Computed values

formula & space group & case & functional & IP [eV] \\
\hline
aragonite (CaCO$_{3}$) & - & (001) face, film thickness 15.9 Å & HISS & 6.96 \\
α-Zr$_{2}$N$_{2}$S(11-20) slab & - & film thickness 3.6 Å & HLE17 & 5.91 \\
monoclinic In$_{2}$Ga$_{2}$N$_{3}$As(010) slab & Cm & film thickness 6.8 Å & r²SCAN & 5.16 \\
monoclinic Ge$_{2}$SnF$_{8}$ & C2/m & two-dimensional structure, 2 ML & rVV10 & 7.36 \\